formula  system  theory  remark  Bader charge of the attacked Zn [e]  Bader charge of the leaving O [e]  Bader charge of the molecule's O [e]  Bader charge of the transferred H [e]
amorphous Zn₂SiO₄ network  reaction Zn-O + H2O → Zn-OH + H-O of one molecule with one Zn-O bond, at one 1.88 Å bond picked for a low transition state, with the attacked Zn bonded to 5 O, and the leaving O to 1 Si and 1 Zn at an angle of 145° to the bond, in the product  r2SCAN+rVV10  a learned potential made the glass; other bonds change too; the molecule falls apart with no barrier  1.33  -1.49  -1.26  0.68